DFT results

DFT (PBEsol) gives OSZn2 (space group Cm) (shear strain of +1.5% between the [001] and [100] directions) an electron effective mass of 0.16 m_e.

DFT (PBE) gives AlB3N2P2 (space group R3m) an electron effective mass of 0.41 m_e.

mBJ gives SnSi3O8 (space group Immm) an electron effective mass of 0.40 m_e.

DFT (PBEsol) gives NaBiS2 (space group I41/amd) (+2% biaxial strain in the (001) plane) an electron effective mass of 0.15 m_e.

GLLB-SC gives β-quartz silicon(IV) oxide (uniaxially strained by +2% along [0001]) an electron effective mass of 0.56 m_e. As measured, SiO2 (amorphous) has an electron mass of 0.5 m_e (film, tunnelling effective mass, thermally grown thin oxide, Fowler-Nordheim tunnelling).

DFT (r2SCAN) predicts that LiSbF6 (lithium antimony hexafluoride) (space group R-3) has an electron effective mass of 0.93 m_e.

DFT (PBEsol) gives wurtzite cadmium(II) selenide (space group P6_3mc) (at a pressure of 2 GPa) an electron effective mass of 0.06 m_e. Measurements on CdSe (P63mc) at ambient pressure find an electron mass of 0.13 m_e (at Γ).

DFT (LDA) predicts that LuAlO3 (lutetium orthoaluminate) (space group R-3) (lattice fixed to that of ScAlO3) has an electron effective mass of 0.70 m_e.

DFT (LDA) predicts that In2SSe (space group R3m) has an electron effective mass of 0.08 m_e.

GFN1-xTB (tight binding) gives 4H-SiC (space group P63mc) (-3.6% biaxial strain in the (0001) plane, other dimensions held) an electron effective mass of 0.52 m_e. As measured, unstrained SiC (4H, P63mc) has an electron mass of 0.36 m_e (300 K).

GLLB-SC gives ScGa2AlO6 (space group R3) (-1.2% uniaxial strain along [0001]) an electron effective mass of 0.42 m_e.

DFT (LDA) predicts that TiSiO4 (titanium orthosilicate) (space group Cc) (remark: doubtful) has an electron effective mass of 3.53 m_e.

rev-vdW-DF2 predicts that GeO (germanous oxide) (space group Cmc2_1) has an electron effective mass of 0.39 m_e.

DFT (PBE) predicts that Bi3O6Sc (space group R3) (remark: doubtful) has an electron effective mass of 1.00 m_e.

DFT (PBEsol) predicts that CdMgO4Zn2 (space group Ima2) has an electron effective mass of 0.19 m_e.

DFT (LDA) gives AsNb2O10Ta (space group Pm) ([010] axis strained by -3%, remaining dimensions unchanged) (remark: doubtful: the gap is so narrow that the bands may be inverted) an electron effective mass of 0.80 m_e.

DFT (r2SCAN) gives LiNaNb2O6 (space group R3) an electron effective mass of 1.20 m_e.

DFT (r2SCAN) gives F14GeSiTl6 (space group Cmmm) an electron effective mass of 0.49 m_e.

DFT (PBEsol) gives Al2BiLaO6 (space group P4_2/mcm) (-3% biaxial (001) strain at constant perpendicular cell length) an electron effective mass of 0.41 m_e.

PBE+D3 gives AuBr (aurous bromide) (space group I4_1/amd) (at a pressure of 6 GPa) an electron effective mass of 0.12 m_e.

optB88-vdW gives InN2Sc (space group P4/mmm) (remark: doubtful: the gap is so narrow that the bands may be inverted) an electron effective mass of 0.07 m_e.

LAK gives InAlO3 (space group R3) an electron effective mass of 0.30 m_e.

r2SCAN+rVV10 predicts that a two-dimensional crystal of WSe2 (tungsten(IV) selenide) (+1% in-plane biaxial strain) has an electron effective mass of 0.31 m_e.

PBE+D3(BJ) gives SeO2 (selenious anhydride) (space group Pmc2_1) (+1% (001) biaxial strain) an electron effective mass of 0.96 m_e.

DFT (PBEsol) predicts that Li4SrSe2I2 (space group P4/mmm) has an electron effective mass of 0.55 m_e.

TPSS gives O8SnTi3 (space group R-3) an electron effective mass of 1.25 m_e.

DFT (LDA) gives Br2Cl6TaY (space group P1) an electron effective mass of 2.01 m_e.

DFT (PBEsol) gives CdMgO6Sn2 (space group R3) ([0001] axis strained by +4.5%, remaining dimensions unchanged) an electron effective mass of 0.21 m_e.

DFT (PBE) predicts that O8Si3Ti (space group Immm) has an electron effective mass of 1.56 m_e.

GFN1-xTB (tight binding) gives MoSeS (molybdenum sulfoselenide) (space group C2/m) (+2% (100) biaxial strain) (remark: doubtful: it relaxed to a cell whose proportions differ from the given one's by over 8%) an electron effective mass of 0.84 m_e.

r2SCAN+D3(BJ) gives Cd6Se5Te (space group R3) ([0001] axis strained by +3%, remaining dimensions unchanged) an electron effective mass of 0.09 m_e.

DFT (r2SCAN) gives Mg6O7Zn (space group R-3m) an electron effective mass of 0.48 m_e.